| Crystal | Symmetry | Method | Result |
|---|---|---|---|
| Pd₄CuSn | #12 | r²SCAN | G-modulus 31.5 GPa; modulus of elasticity in tension 88.7 GPa; ν 0.41; crystal density 11.1 g/cc; B 162 GPa; AU 13 |
| Sr₂Hf₃S₈ | #12 | r2SCAN+rVV10 | average Bader volume per Sr atom 19.8 Å3; average Bader volume per Hf atom 12.3 Å3; average Bader volume per S atom 31.4 Å3 |
| Ni₉AlGe₂ | #123 | r²SCAN | absolute value of the nuclear quadrupole coupling constant of germanium 1.73 MHz; highest Ge NQR frequency 0.288 MHz |
| C₁₆H₁₅Br₃S₂ | #2 | r2SCAN+rVV10 | formation enthalpy 0.0 eV atom⁻¹ |
| Ba2AgSbO6 | I4/m | r2SCAN shifted to the HSE06 gap | refractive index for 589 nm light polarised normal to the c axis 3.80; refractive index nc at 589 nm 3.25 |
| ZrRh₂Zn | #123 | r²SCAN | unscreened Drude plasma energy 3.20 eV; unscreened plasma energy (minimum over polarisation directions) 3.11 eV; energy of the lowest plasmon mode 13.74 eV; fraction of incident sunlight absorbed by an opaque specimen 45 %; luminous transmittance T_lum for a 10 nm thin film 15 %; width of the hyperbolic region 0.00 eV |
| W₄Mo₃ | #139 | r²SCAN | formation enthalpy 0.0 eV atom⁻¹ |
| Pd₃Au₂In₃ | #193 | r²SCAN | absolute value of the nuclear quadrupole coupling constant of indium 210 MHz; highest In NQR frequency 34.8 MHz |
| CaCr₂Se₄ | #10 | r²SCAN | second-order elastic constant C11 124 GPa; second-order elastic constant C12 29.3 GPa; second-order elastic constant C13 35.1 GPa; second-order elastic constant C22 127 GPa; second-order elastic constant C23 26.9 GPa; second-order elastic constant C33 77.4 GPa |
| ordered Mg₀.₂₅Hg₀.₂₅Zn₀.₅S | #121 | r²SCAN | basal-plane hole effective mass 0.86 m₀; mh* along c 1.0 m₀ |
| Ni3CrSe2S2 | Cmm2 | r²SCAN | V/N 18 A^3/atom |
| Cu₃Se₄ | #12 | r²SCAN | R(450 nm) 34 %; R(550 nm) 51 %; R(633 nm) 59 %; R(650 nm) 60 % |